## the aqueous cleavage of the Si-N bond of Si(NHSiH3)2(NH2)-NH2 (a cluster model of silicon nitride) by H2F3⁻, 3 further explicit waters, etchant at 1 mol/L, an alternative to the lowest path found, associative path
LC-ωPBE-D3(BJ)/SMD//B3LYP-D4 results
remark: this method missed its lab check; ωB97M-V's Si-N barriers are far below those from measured etch rates
Gibbs energy barrier at 25 °C (largest rise from the reactants or any minimum reached first): 39.7 kJ/mol

## amorphous In-Zn oxide (In:Zn = 1:2), In atom (bonded to 5 O; to 6 O without the defect; 2.55 Å from the defect) at an O vacancy (charge +2; the missing O was bonded to 3 In and 1 Zn; nearest metals In at 2.2 Å, Zn at 2.2 Å, In at 2.5 Å, In at 2.5 Å and Zn at 3.2 Å)
LAK on r2SCAN geometries results
remark: such values missed their lab check, which had only other elements; a learned potential made the glass; includes a lasting rearrangement of the glass; the sign means little, as η is near 1
quadrupole coupling C_Q of ¹¹⁵In: 264 MHz

## bare Mo(110), band of the C-H stretch of CH3 bonded to Al and Mo (the higher in wavenumber of 2 such; one mode per cell) at the reacting site after the step AlHMe2 → AlMe2* + H*, 1.1 nm² cell
r2SCAN+rVV10 results
remark: such values missed their lab check in r2SCAN+rVV10; the product may have lower forms
harmonic wavenumber: 3014 cm-1
anharmonic wavenumber (Morse estimate): 2883 cm-1
harmonic wavenumber with D in place of H: 2192 cm-1

## reaction 50/3 CuAl2(s) + [Cu(Me-amd)]2(g) → 8/3 Al4C3(s) + 56/3 CuAl(s) + 4 AlN(s) + 9 H2(g), Me-amd: N,N'-dimethylacetamidinate
r2SCAN+rVV10//rev-vdW-DF2 results
remark: this method missed its lab check, putting depositions too far uphill
reaction free energy with each gas at 1 bar (200 °C): -22.50 eV
reaction free energy with each gas at 1 bar (300 °C): -23.11 eV
reaction free energy with each gas at 1 bar (400 °C): -23.74 eV

## tetragonal (P42/nmc) HfO2 with Sc on 6.25% of the cation sites and compensating vacancies on 1.56% of the O sites, clamped to the polar phase's (001) plane at -2% biaxial strain, in its own lowest orientation, one quasi-random Hf30Sc2O63 cell
PBEsol results
remark: the same calculation in r2SCAN+rVV10 missed its lab check
energy relative to the polar Pca21 film: 47.0 meV per formula unit

## amorphous InGaZnO4 slab with an areal density of 6.9 OH per nm², etch step *Zn + *OH + HF(g) + NH3(g) → *Zn-F + H2O(g) + NH3(g) (HF turning OH into H2O, with NH3 as the proton's relay, with its F going to Zn), 1.16 nm² cell
HSE06-D3(BJ)//r2SCAN+rVV10 results
remark: not checked against measurements; a better way to the gas may need less; a higher saddle may lie on the way; one patch of a glass that a learned potential made; the saddle covers only a later part of the step; the surface is metastable, as it has a lower form
overall barrier (largest rise from any state to a later one, desorption included): 1.99 eV

## Ru (space group P63/mmc), Al-F complex (substitutional Al and off-center substitutional F on two Ru sites), 96-site supercell, 1.86 Å apart, on lattice sites 2.65 Å apart, sharing 2 host neighbours, F beside 2 Ru
PBEsol on rescaled r2SCAN geometries results
remark: the same calculation in r2SCAN missed its lab check on indium's pairs in Cu and Ag; may include binding to the vacancy beside F; the interaction reaches far, so further shells and periodic images may matter
binding energy (positive if they attract): 0.755 eV

## CoCp(CO)2 adsorbed on Si0.5Ge0.5(100), with OH on each dimer's Si and H on its Ge, on alternate sides of the row, coverage 0.82 per nm², intact
r2SCAN+rVV10 results
remark: one random arrangement of the alloy
deformation energy of the surface: 0.08 eV
deformation energy of the adsorbate: 0.00 eV
interaction energy of the deformed adsorbate and surface: -0.77 eV
nonlocal dispersion term of the adsorption energy: -0.34 eV

## TiSi2 (space group Fddd), Sb hopping between interstitial positions, axes a < b < c
optB86b-vdW on r2SCAN geometries results
remark: not checked against measurements
migration barrier (in all three dimensions): 2.04 eV
solution energy at the highest saddle (against bulk Sb): 5.25 eV

## a-In–Ga–Zn–O with cation ratio In:Ga:Zn = 3:1:2, Zn atom (bonded to 4 O; 3.55 Å from the defect) at an O vacancy holding two H (charge 0; as two H on metals; the missing O was bonded to 4 In; nearest metals In at 2.1 Å, In at 2.2 Å, In at 2.5 Å, In at 2.5 Å and Ga at 3.6 Å)
r²SCAN results
remark: such values missed their lab check; a learned potential made the glass
quadrupole coupling C_Q of ⁶⁷Zn: -11.7 MHz
field-gradient asymmetry η: 0.64

## a-In–Ga–Zn–O with cation ratio In:Ga:Zn = 4:2:3, O atom (bonded to 2 In, 1 Ga and 1 Zn; 3.85 Å from the defect) at an O vacancy holding one H (charge -1; as H on metal; the missing O was bonded to 2 In and 1 Ga; nearest metals In at 1.8 Å, In at 1.8 Å, Ga at 2.1 Å, In at 3.1 Å and Ga at 3.2 Å)
r²SCAN results
remark: such values missed their lab check; a learned potential made the glass; it may ionize in a larger cell; metals trap two of the electrons, and in HSE06 such forms are almost never as stable as charge +1
quadrupole coupling C_Q of ¹⁷O: 2.43 MHz
field-gradient asymmetry η: 0.20

## Cu2Al3 (space group P-3m1), O at a vacancy of Cu near Cu on Al's site, replacing one 1a Al atom
r²SCAN results
distance from the O defect atom to the nearest Cu site of the perfect lattice: 1.30 Å

## bare rutile GeO2(110), ordered monolayer of the amine C6H7N (R-NH2 → RNH2*, R = phenyl), 2.8 molecules per nm², 1 per cell
optB88-vdW on rev-vdW-DF2 geometries results
remark: not checked against measurements; sensitive to the slab's thickness
reaction energy per molecule (from the uncoated surface and the gas, negative if favourable): -2.12 eV

## clean GaN(10-10) surface, F atom (bonded to Si; one of 2 alike) of intact adsorbed SiF4, coverage 1.01 per nm²
HSE06 ΔSCF on r2SCAN+rVV10 geometries results
remark: its lab check passed, but had no case like this; partly dissociated, with a bond stretched by over 18%
core-level F 1s binding energy (from the vacuum level of the adsorbate-free surface, calibrated to one measured line): 691.42 eV

## m-phase HfO2(010) film between TiN(001) contacts with 7.5 added oxygen atoms per square nanometer, N atom (bonded to 5 Ti at 2.01 to 2.20 Å; 2.9 Å from the defect's centre; 2.5 Å into the electrode from the electrode's outer plane) at interstitial O (2.4 Å into the electrode from the electrode's outer plane) in a stack
r²SCAN results
remark: one small model of the interface; includes a wider rearrangement of the stack
Bader charge of N (ground state): -1.68 e

## Zr-O bond breaking by H2O in the water-solvated Zr(OH)3-OZr(OH)3 cluster model of ZrO2, 2 further explicit waters, in pure water, hydrolysis
PBE0-D3(BJ)/SMD//B3LYP-D4 results
remark: this method missed its lab check; rough, as its top isn't a saddle; the metal has fewer neighbors than in many solids, so may react far more easily than its film; the metal may hold too few waters; ωB97M-V's barriers on metals are below measured ones; forms with a further bridge, which can be much lower, were left out
Gibbs energy barrier at 25 °C (largest rise from the reactants or any minimum reached first): 42.4 kJ/mol
log10 of the Eyring rate per bond in s⁻¹ (25 °C, in pure water): 5.4

## PtCl2(CO)2 adsorbed on Si-terminated PtSi(011) (axes b < a < c) carrying 2.5 preadsorbed H per nm², 1.58 nm² cell
r2SCAN+rVV10//rev-vdW-DF2 results
remark: the same calculation in rev-vdW-DF2 missed its lab check on clean surfaces; a pose with a barely broken bond is lower; an adsorbed state may be short-lived; it may split as it lands
adsorption energy (negative if bound): -2.26 eV

## *AlH(CH3)2 decomposition to *AlH(CH3) + *CH3 over the Al-terminated (100) facet of RuAl already covered by 22.3 Ru adatoms per nm², 1.07 nm² cell
RPBE//rev-vdW-DF2 results
remark: the layer has a lower arrangement that the search missed; the program warned about an electronic state; the layer is metastable; further bonds break past the saddle
energy of the transition state relative to the gas-phase reactant: -2.86 eV
energy of the transition state less that on the clean surface, both relative to the gas: -2.26 eV

## antiparallel (AP) GaSe-type AlSe on PtSe2, stacked AbC BaaB from bottom to top, sites lettered from the bottom, anions in capitals, strained to a common lattice
r2SCAN+rVV10 results
remark: not checked against measurements
valence band maximum relative to the vacuum above (at 0.24 of the way from Γ to K): -5.630 eV
share of the valence band maximum on layer 1 from the bottom: 64 %
share of the valence band maximum on layer 2 from the bottom: 36 %
conduction band minimum relative to the vacuum above (at 0.48 of the way from Γ to M): -4.225 eV
share of the conduction band minimum on layer 1 from the bottom: 97 %
share of the conduction band minimum on layer 2 from the bottom: 3 %

## extra H atom at an interstitial site near the amorphous Al2O3/amorphous SiO2 interface, 3.0 Å into the amorphous Al2O3 from interface 1, bonded to 1 O at charge +1, bonded to 2 Al at charge -1, Fermi level at the VBM of amorphous Al2O3, against H2 molecules
r²SCAN results
remark: one site in one model; its depth differs with its charge; not checked against measurements
formation energy (charge +1): -2.15 eV

## Mo3Si (space group Pm-3n), vacancy-mediated migration of Pd, on Mo's site, paired with a vacancy of Mo, rich limits set by the pure elements or spontaneous vacancies, ignoring other compounds
r²SCAN results
remark: this method missed its lab check; an upper bound; diffusion in real samples may be far faster
activation energy of diffusion with equilibrium vacancies (Mo-rich): 4.17 eV
activation energy of diffusion with equilibrium vacancies (Si-rich): 3.73 eV

## amorphous HfOF2 (a-HfOF2), reaction Hf* + F* + SiI4(g) → HfI* + SiFI3(g) at a top Hf atom (originally bonded to 6 F), 1.39 nm² cell
ωB97M-V//r2SCAN+rVV10 results
remark: not checked against measurements; one site of one small amorphous model
reaction energy of the ligand's uptake: -0.14 eV

## hydroxylated (-111) facet of m-HfO2 bearing 2.3 terminal and 2.3 bridging OH groups plus 2.3 adsorbed H2O per nm², C atom (bonded to H and 2 C; one of 5 alike) of intact adsorbed aniline, coverage 0.76 per nm²
r2SCAN on r2SCAN+rVV10 geometries results
Bader charge of C (ground state): -0.01 e
Bader charge of C (with the core hole, counting its charge): -1.26 e
adsorbate's gain of Bader electrons with the core hole (which overstates the charge transfer): 0.11
range of the initial-state C 1s shifts over the like atoms (highest less lowest): 0.19 eV

## wurtzite AlN (space group P63mc), Ge on Al's site next to Zn on Al's site, charge -1, spin 1/2, about C1 symmetry, nucleus: Ge with 4 N at 1.90 to 2.00 Å, part of the defect and with the most spin
PBEsol on HSE06 geometries results
remark: this charge is never the stable one
quadrupole coupling eQVzz/h of ⁷³Ge: 30.8 MHz
net spin on the atom (in its Voronoi cell): 0.232 electrons

## Ni interstitial in a-SiOCN with 11% H, charge 0, mean over cells' lowest sites
PBEsol on r2SCAN geometries results
remark: not checked against measurements; the glass is a bond-switching model
solution energy (against bulk Ni): 1.32 eV
solution energy (against a free Ni atom): -4.14 eV

## clean rhodium (111) surface, ordered monolayer of the amine C12H27N (R-NH2 → RNH2*, R = dodecyl), 4.02 molecules per nm², 1 per cell
BEEF-vdW on rev-vdW-DF2 geometries results
remark: this kind of calculation missed its lab check; such changes were mostly too negative
change in work function on coating: -2.79 eV

## aqueous species Hf(C2H4NO2)(OH)(H2O)4²⁺, pentagonal bipyramidal, singlet, ligand bound by 1 O on N and 1 carbonyl O, protonated at amide N; ligand, in any protonation state: acetohydroxamate
ωB97M-V/SMD//B3LYP-D4 with 12 explicit outer waters results
total intrinsic atomic orbital charge on the outer waters: 0.55 e

## bare Co(0001), surface Co atom (bonded to 9 Co, and to O of the adsorbate; 0.2 Å above the adsorbate-free surface's top heavy atom; one of 2 alike) beside intact adsorbed O3, coverage 1.19 per nm²
r2SCAN ΔSCF on r2SCAN+rVV10 geometries results
remark: its calibration, in a metal, may not carry over; at best metastable, as a reacted form is lower; about the mean of a spin-split line
core-level Co 2p3/2 binding energy (from the Fermi level, calibrated to one measured line): 778.57 eV

## interstitial H near the interface of monoclinic ZrO2(001) on amorphous SiO2, 0.1 Å into the amorphous SiO2 from interface 1, bonded to 1 O at charge +1, bonded to 1 Si + 1 Zr at charge -1
TASK results
remark: one site in one model; a metastable level in HSE06; the H stays a proton, with its electrons on the stack's own atoms; a charge may be bound only by the small cell; the same calculation in HSE06 missed its lab check
transition level above valence band of monoclinic ZrO2 (+1/0): 4.88 eV
transition level above valence band of monoclinic ZrO2 (0/-1): 3.00 eV

## bare α-quartz SiO2(0001), closed by siloxane bridges, one impact of a neutral 50 eV Ar atom, incident along the normal, aimed at a point 0.1 Å from the highest Si atom, on a line that passes 1.57 Å from O at the top and 1.51 Å from O 0.1 Å below the top, slab at 0 K
r2SCAN molecular dynamics results
remark: not checked against measurements; one trajectory, not a mean
kinetic energy of the reflected Ar: 2.58 eV
share of its energy that the reflected Ar keeps: 5.2 %
exit angle of the reflected Ar (from the normal): 23 degrees
scattering angle of the reflected Ar (from its incident direction): 157 degrees

## Ge-substituted GaSb (F-43m, Sb-site dopant fraction 6.25%, dopant concentration 1.1×10²¹ cm⁻³), periodic array of neutral dopants, at the undoped r2SCAN+rVV10 lattice, no spin-orbit coupling
LAK on r2SCAN geometries results
remark: the same calculation in HSE06 missed its lab check
rise of the absorption edge: 0.629 eV
optical effective mass of the holes: 0.355 m_e
unscreened plasma energy: 2.07 eV

## reaction Sc(MeCp)3(g) + SiHCl3(g) → ScSi(s) + 3 cyclo[C(CH2)CHCHCHCH](g) + 1/2 H2(g) + 3 HCl(g)
r2SCAN+rVV10//rev-vdW-DF2 results
remark: this method missed its lab check, putting depositions too far uphill
electronic reaction energy: 8.65 eV
reaction free energy with each gas at 1 bar (200 °C): 5.04 eV
reaction free energy with each gas at 1 bar (300 °C): 4.40 eV
reaction free energy with each gas at 1 bar (400 °C): 3.75 eV